Calculated properties

At the r²SCAN with HSE06's shift level, non-crystalline Se$_{0.69}$Ge$_{0.15}$As$_{0.09}$S$_{0.07}$ (remark: a learned potential made the glass) shows an optical constant n at 1550 nm of 2.524.